First-principles data

| Crystal | Space group | Method | Average Bader volume of Zr [Å3] | Average Bader volume of Ag [Å3] |
|---|---|---|---|---|
| B11 ZrAg | P4/nmm | r2SCAN meta-GGA | 18.2 | 21.2 |